Simulation summary

crystal, symmetry, system, functional, computed band gap [eV]
WPt5, Cmmm, "(100) surface, 3.9 Å film", HISS, 0.00
ZnSiO3, Pnc2, "(010) surface, 3.6 Å film", HISS, 5.01